Task: estimate the r2SCAN result for an O atom (bonded to 3 In and 1 Ga; 3.14 Å from the defect) at an O vacancy holding two H (charge +2; as one H on metal and a hydroxyl; the missing O was bonded to 2 Ga; nearest metals Ga at 1.8 Å, Ga at 2.0 Å, Ga at 2.7 Å, In at 3.3 Å and In at 3.5 Å) in amorphous In-Ga oxide (In:Ga = 1:2) (remark: not checked against measurements; a learned potential made the glass; without the cell's charged background, about 0.2 eV higher per unit of positive charge; with the core hole its sign may differ).
Answer: initial-state O 1s core-level binding energy shift relative to the O average in the defect-free film -0.13 eV and O 1s BE shift (initial state only, same atom, defective minus pristine) 0.01 eV

Task: estimate the r2SCAN result for an O atom (bonded to 2 In and 1 Zn; 1.63 Å from the defect) at interstitial H (charge -1; as a hydroxyl; nearest metals Ga at 2.3 Å, In at 2.7 Å, Zn at 2.7 Å, In at 2.9 Å and In at 3.0 Å) in amorphous In-Ga-Zn oxide (In:Ga:Zn = 2:1:3) (remark: not checked against measurements; a learned potential made the glass; the structure isn't a minimum in HSE06; it may ionize in a larger cell; metals trap two of the electrons, and in HSE06 such forms are almost never as stable as charge +1; without the cell's charged background, about 0.2 eV higher per unit of positive charge; with the core hole its sign may differ).
Answer: initial-state O 1s core-level binding energy shift relative to the O average in the defect-free film -0.17 eV and O 1s BE shift (initial state only, same atom, defective minus pristine) 0.15 eV

Task: estimate the r2SCAN result for an O atom (bonded to 2 In and 1 Ga; 3.39 Å from the defect) at an O vacancy (charge 0; the missing O was bonded to 1 In and 2 Ga; nearest metals Ga at 1.5 Å, In at 1.9 Å, Ga at 2.2 Å, Ga at 3.4 Å and Ga at 3.5 Å) in amorphous In-Ga-Zn-O (In:Ga:Zn = 3:2:1) (remark: not checked against measurements; a learned potential made the glass; with the core hole its sign may differ).
Answer: initial-state O 1s core-level binding energy shift relative to the O average in the defect-free film 0.07 eV and O 1s BE shift (initial state only, same atom, defective minus pristine) 0.02 eV

Q: What does r2SCAN give for an O atom (bonded to 1 In and 2 Ga; 3.25 Å from the defect) at an O vacancy with one H 3.9 Å away (charge -1; as H on metal; the missing O was bonded to 2 In and 1 Ga; the metals nearest to the vacant site are In at 1.6 Å, In at 2.0 Å, In at 2.9 Å, In at 3.5 Å and Ga at 3.5 Å) in amorphous InGaZnO<sub>4</sub> with a low mass density of 5.24 g cm⁻³ (remark: not checked against measurements; a learned potential made the glass; metals trap two of the electrons, and in HSE06 such forms are almost never as stable as charge +1; without the cell's charged background, about 0.2 eV higher per unit of positive charge; with the core hole its sign may differ)?
A: The initial-state O 1s core-level binding energy shift relative to the O average in the defect-free film is 0.26 eV and the O 1s BE shift (initial state only, same atom, defective minus pristine) is -0.06 eV.

Q: What does r2SCAN give for an O atom (of a hydroxyl; neighbours Zn at 2.06 Å (which has 4 O), Zn at 2.15 Å (4 O), In at 2.25 Å (6 O); H at 0.973 Å; 0.97 Å from the defect) at interstitial H (charge +1; as a hydroxyl; nearest metals Zn at 2.4 Å, Zn at 2.5 Å, In at 2.6 Å, Ga at 2.6 Å and Ga at 2.8 Å) in amorphous In-Ga-Zn-O (In:Ga:Zn = 4:1:1) (remark: not checked against measurements; a learned potential made the glass; without the cell's charged background, about 0.2 eV higher per unit of positive charge; with the core hole its sign may differ)?
A: The initial-state O 1s core-level binding energy shift relative to the O average in the defect-free film is 1.27 eV and the O 1s BE shift (initial state only, same atom, defective minus pristine) is 1.91 eV.

Task: estimate the r2SCAN result for an O atom (bonded to 1 In and 2 Ga; to 2 In and 2 Ga without the defect; 2.55 Å from the defect) at an O vacancy holding one H (charge +1; as H on metal; the missing O was bonded to 3 In and 1 Ga; nearest metals In at 2.0 Å, In at 2.1 Å, Ga at 2.4 Å, In at 2.6 Å and In at 3.8 Å) in amorphous indium gallium oxide with an atomic In:Ga ratio of 1:1 (remark: not checked against measurements; a learned potential made the glass; without the cell's charged background, about 0.2 eV higher per unit of positive charge; with the core hole its sign may differ).
Answer: initial-state O 1s core-level binding energy shift relative to the O average in the defect-free film 0.66 eV and O 1s BE shift (initial state only, same atom, defective minus pristine) 0.35 eV

Q: What does r2SCAN give for an O atom (bonded to 2 In and 1 Ga; 2.74 Å from the defect) at interstitial H (charge +1; as a hydroxyl; nearest metals Ga at 2.5 Å, In at 2.7 Å, In at 2.9 Å, Zn at 3.1 Å and Ga at 3.1 Å) in amorphous In-Ga-Zn oxide (In:Ga:Zn = 2:3:1) (remark: not checked against measurements; a learned potential made the glass; without the cell's charged background, about 0.2 eV higher per unit of positive charge; with the core hole its sign may differ)?
A: The initial-state O 1s core-level binding energy shift relative to the O average in the defect-free film is 0.09 eV and the O 1s BE shift (initial state only, same atom, defective minus pristine) is 0.20 eV.

Task: estimate the r2SCAN result for an O atom (bonded to 1 In and 2 Ga; 2.44 Å from the defect) at interstitial H (charge -1; as H on metal; nearest metals Ga at 1.7 Å, Ga at 1.8 Å, Ga at 2.7 Å, Ga at 3.2 Å and Ga at 3.2 Å) in amorphous indium gallium oxide with an atomic In:Ga ratio of 1:5 (remark: not checked against measurements; a learned potential made the glass; usually not the lowest form at this charge; without the cell's charged background, about 0.2 eV higher per unit of positive charge; with the core hole its sign may differ).
Answer: initial-state O 1s core-level binding energy shift relative to the O average in the defect-free film -0.21 eV and O 1s BE shift (initial state only, same atom, defective minus pristine) -0.53 eV